Crystal; Space group; Method; Result
(211)-oriented WSi surface; P2₁3; r2SCAN; surface energy σ 2.63 J/m²
BaCu2Te2; Pnma; DD-r2SCANH with spin-orbit coupling; theoretical band gap 1.12 eV
Ga2BAs3O12; P63/m; r2SCAN; net magnetic moment μ 0.00 μ_B/atom
Ru4PoTe7; R3; r2SCAN+rVV10; mean atomic volume 22.4 Å3/atom